Calculations on monoclinic Li2Cu2ZrSe4 in C2/m, No. 12 with r2SCAN+rVV10 yield a bulk modulus of 50 GPa.
Calculations on triclinic Ag16Cd8IrSi7O32 in P1, No. 1 with DFT-r2SCAN yield a bulk modulus of 82 GPa.
Calculations on tetragonal Ba3Zr2O6 in I4/mmm, No. 139 with DFT-r2SCAN yield a bulk modulus of 99 GPa.
Calculations on Cs2TeOF4 in Cmcm with r2SCAN+rVV10 yield a bulk modulus of 26 GPa.
With DFT-r2SCAN, we obtain for orthorhombic TmWC2 in Pnma, No. 62 a bulk modulus of 225 GPa.
Calculations on tetragonal Hf2NbIn in P4/mmm, No. 123 with DFT-r2SCAN yield a bulk modulus of 115 GPa.
Calculations on Nb3Mo2O12 in Pbcn with DFT-r2SCAN yield a bulk modulus of 62 GPa.
With DFT-r2SCAN, we obtain for cubic NbW7 in Im-3m, No. 229 a bulk modulus of 303 GPa.